DFT results

When Fm-3m Fe3Si(110) on F-43m AlSb(110) is calculated with r2SCAN+rVV10, the minimum atom–atom distance between film and substrate is 2.42 Å and the interfacial dipole shift is 0.45 eV.